Simulation summary

Crystal; Space group; Method; Result
AmB₂H₈; Fdd2; r2SCAN shifted to the HSE06 gap; "refractive index at long wavelengths 1.93; electronic permittivity 3.73; refractive index at 589 nm 2.25; birefringence at long wavelengths 0.070; birefringence at 589 nm 0.156; onset of direct absorption at 1 per μm 2.09 eV"
Zn₂Tl₃NaF₈; P3̄m1; r2SCAN shifted to the HSE06 gap; "refractive index at long wavelengths 1.71; electronic permittivity 2.93; refractive index at 589 nm 1.74; birefringence at long wavelengths 0.030; birefringence at 589 nm 0.033; Abbe number 31"
Cr₂CoRbO₈; P1̄; r2SCAN+U shifted to the HSE06 gap; "refractive index at long wavelengths 2.16; electronic permittivity 4.65; refractive index at 589 nm 2.28; birefringence at long wavelengths 0.070; birefringence at 589 nm 0.105; Abbe number 12"
BiAgTe₂; Pnma; r2SCAN shifted to the HSE06 gap + spin-orbit coupling; "refractive index at long wavelengths 4.55; electronic permittivity 20.7; refractive index at 589 nm 4.43; birefringence at long wavelengths 0.476; birefringence at 589 nm 1.012; onset of direct absorption at 1 per μm 0.76 eV"